Simulation summary

RPBE predicts that (10-19)/(10-19) symmetric tilt interface with common [1-210] axis between two grains of hcp Ru (remark: not checked against measurements; the cut leaves faces that lie above the crystal's plain ones) has an ideal work of separation of 3.95 J/m^2.